DFT results

* monoclinic ZrO$_{2}$: LDA minimum first-shell distance around Zr 2.046 Å, longest Zr–X distance (X = first-shell neighbor) 2.223 Å
* monoclinic ZrPtSe$_{4}$ in P2/m: PBE+D3(BJ) minimum first-shell distance around Zr 2.666 Å, longest Zr–X distance (X = first-shell neighbor) 2.687 Å
* monoclinic HfZr$_{2}$N$_{3}$ in C2/m: r2SCAN minimum first-shell distance around Zr 2.264 Å, longest Zr–X distance (X = first-shell neighbor) 2.334 Å
* monoclinic CaCu$_{2}$ZrS$_{4}$ in Pc: PBEsol minimum first-shell distance around Zr 2.563 Å, longest Zr–X distance (X = first-shell neighbor) 2.827 Å